Calculated properties

Ba<sub>4</sub>Sn<sub>5</sub>Ge<sub>2</sub> (space group P2/m, #10) by DFT-r2SCAN => λ at the reflectance dip 500 nm, R<sub>min</sub> at the reflectivity dip 44 %
Fe<sub>4</sub>Co (space group R-3m, #166) by DFT-r2SCAN => λ at the reflectance dip 440 nm, R<sub>min</sub> at the reflectivity dip 50 %
La<sub>2</sub>Ge<sub>2</sub>Bi (space group Cmmm, #65) by r2SCAN+rVV10 => λ at the reflectance dip 430 nm, R<sub>min</sub> at the reflectivity dip 47 %
CaLaRh (space group P3m1, #156) by r2SCAN+rVV10 => λ at the reflectance dip 390 nm, R<sub>min</sub> at the reflectivity dip 42 %
LaRuP (space group P2<sub>1</sub>3, #198) by DFT-r2SCAN => λ at the reflectance dip 490 nm, R<sub>min</sub> at the reflectivity dip 48 %
orthorhombic AgNSc₃ (space group Imma, orthorhombic) by DFT-r2SCAN => λ at the reflectance dip 440 nm, R<sub>min</sub> at the reflectivity dip 37 %
La<sub>6</sub>ScSe<sub>8</sub> (space group Fm-3m, #225) by r2SCAN+rVV10 => λ at the reflectance dip 660 nm, R<sub>min</sub> at the reflectivity dip 11 %
Ti4C2AsS (space group P-6m2) by DFT-r2SCAN => λ at the reflectance dip 710 nm, R<sub>min</sub> at the reflectivity dip 48 %
Li<sub>2</sub>Ta<sub>3</sub>N<sub>5</sub> (space group C2/m, #12) by DFT-r2SCAN => λ at the reflectance dip 460 nm, R<sub>min</sub> at the reflectivity dip 23 %
tetragonal Cu₂RuSc (space group P4/mmm, tetragonal) by DFT-r2SCAN => λ at the reflectance dip 400 nm, R<sub>min</sub> at the reflectivity dip 57 %
cubic AgCu₄Ho (space group F-43m, cubic) by DFT-r2SCAN => λ at the reflectance dip 740 nm, R<sub>min</sub> at the reflectivity dip 46 %
MgRh<sub>3</sub> (space group I4/mmm, #139) by DFT-r2SCAN => λ at the reflectance dip 550 nm, R<sub>min</sub> at the reflectivity dip 66 %
MoCrGa (space group I4mm) by DFT-r2SCAN => λ at the reflectance dip 470 nm, R<sub>min</sub> at the reflectivity dip 51 %
AcPd2Al3 (space group P6/mmm) by DFT-r2SCAN => λ at the reflectance dip 720 nm, R<sub>min</sub> at the reflectivity dip 54 %
La<sub>2</sub>Tc<sub>2</sub>Br (space group P6<sub>3</sub>/mmc, #194) by r2SCAN+rVV10 => λ at the reflectance dip 480 nm, R<sub>min</sub> at the reflectivity dip 37 %
Sc2MgRh4In (space group R-3m) by DFT-r2SCAN => λ at the reflectance dip 390 nm, R<sub>min</sub> at the reflectivity dip 35 %
Sr<sub>3</sub>As (space group R-3m, #166) by r2SCAN+rVV10 => λ at the reflectance dip 450 nm, R<sub>min</sub> at the reflectivity dip 18 %
Sc<sub>4</sub>RhIr<sub>2</sub>Ga (space group R-3m, #166) by DFT-r2SCAN => λ at the reflectance dip 440 nm, R<sub>min</sub> at the reflectivity dip 31 %
Y<sub>4</sub>NSeS<sub>2</sub> (space group P2/m, #10) by DFT-r2SCAN => λ at the reflectance dip 420 nm, R<sub>min</sub> at the reflectivity dip 12 %
Y<sub>6</sub>SnP<sub>2</sub>Te<sub>3</sub> (space group C2/m, #12) by r2SCAN+rVV10 => λ at the reflectance dip 500 nm, R<sub>min</sub> at the reflectivity dip 29 %
NiAgBi<sub>2</sub> (space group P-3m1, #164) by DFT-r2SCAN => λ at the reflectance dip 550 nm, R<sub>min</sub> at the reflectivity dip 60 %
LaPtSi (space group I4<sub>1</sub>md, #109) by DFT-r2SCAN => λ at the reflectance dip 460 nm, R<sub>min</sub> at the reflectivity dip 35 %
AgTiS<sub>2</sub> (space group P6<sub>3</sub>/mmc, #194) by DFT-r2SCAN => λ at the reflectance dip 430 nm, R<sub>min</sub> at the reflectivity dip 21 %
Sr<sub>5</sub>Al<sub>5</sub>Si (space group P-6m2, #187) by DFT-r2SCAN => λ at the reflectance dip 400 nm, R<sub>min</sub> at the reflectivity dip 49 %